Simulation summary

RbScTe₂ (space group P6₃/mmc) | PET-MAD-S 1.6 (machine-learned potential) | formation enthalpy -1.50 eV atom⁻¹
Mg₂PbSe₄Zn (space group Pm) | DFT-HSE06 | density 4.786 g/cm³ | average nearest-neighbor distance ⟨dNN⟩ 2.559 Å | a-axis lattice constant 7.228 Å | cell length b 4.205 Å | cell length c 7.329 Å | β angle of the conventional unit cell 97.09 deg
HgSeTeZn (space group P3m1) | DFT-r2SCAN (remark: without LO-TO splitting) | top zone-centre optical mode 220 cm-1
AlB₃P₂Sb₂ (space group Cmm2), at a pressure of 3 GPa | DFT (LDA) | lowest zone-center optical phonon frequency (negative if imaginary) 103.6 cm-1